transition-state theory on HSE06-D3(BJ)//r²SCAN+rVV10 run on amorphous SiO2 with 4.1×10¹⁴ OH/cm², reaction O-H* + AlMe2(OiPr) → O-AlMe(OiPr)* + CH4 (AlMe2(OiPr) = isopropoxodimethylaluminium) at a full inhibitor layer of bis(dimethylamino)dimethylsilane (bound by SiMe2(NMe2)2 + H* → SiC4H12N* + C2H7N; 2.1 per nm²), in-plane cell area 1.45 nm², pressure of the gas 10 Pa (remark: not checked against measurements; one patch of a glass that a learned potential made; the slab has a lower form; with estimated vibrations) finished: log10 of the rate constant from the adsorbed state in s⁻¹ at 250 °C = 1.5